DFT results

* quartz (O2Si) (space group P3221, #154), F_O–As_Si center, charge -1, spin 1/2, about C1 symmetry, nucleus: F with 1 Si at 1.58 Å, part of the defect, 2.83 Å from the atom with the most spin: hybrid DFT (HSE06) (remark: this charge is never the stable one; in a test radical the isotropic part was over 25% off the all-electron value) ¹⁹F isotropic hfc constant 159 MHz, ¹⁹F dipolar hyperfine coupling T (A∥ = A_iso + 2T) 13.4 MHz